First-principles data

At the PBE+U level, F7 Ni1 Sb1 Sn1 (Cmcm, no. 63) shows a largest spin moment on one atom of 1.830 μB.

According to r2SCAN, N6 Ti1 V2 W3 (Imm2, no. 44) has a lattice constant a of 5.514 Å, a lattice constant b of 8.498 Å, a lattice constant c of 4.896 Å, a density of 11.37 g/cm³, a mean distance to the nearest neighbour of 2.122 Å and a shortest distance from W to its first shell of neighbours of 2.121 Å.